First-principles data

Formula, Case, Theory, Remark, X-ray absorption cross-section σ at O K-edge peak 1 of 3 [Mb], O K-edge XAS intensity at the top of peak 2 of 3 (as a cross section) [Mb], O K-edge NEXAFS cross section at the 3rd of 3 maxima [Mb]
non-crystalline InGaZnO4 formed by cooling at 270 kelvin per picosecond, "O atom (neighbours Ga at 1.95 Å (which has 4 O), Ga at 1.99 Å (5 O), Zn at 2.01 Å (4 O), In at 2.23 Å (5 O)), defect-free, quenched sample 4, 1 eV broadening, energy scale calibrated to ZnO's measured peak", LAK with a full core hole on r2SCAN geometries, not checked against measurements; a learned potential made the glass, 0.99, 0.83, 0.37